DFT results

crystal & symmetry & case & theory & result \\
\hline
HfW2O8 & P-3m1 & sheet, 1 layer & TASK & calculated lowest direct band-gap energy E$_{dir}$ 5.068 eV \\
Mo3WSe6S2 & Cm & - & MACE-MPA-0+D3(BJ) (machine-learned potential) & mixing energy relative to Mo$_3$WS$_8$ and Mo$_3$WSe$_8$ in the Imm2 structure 9.141 meV atom⁻¹ \\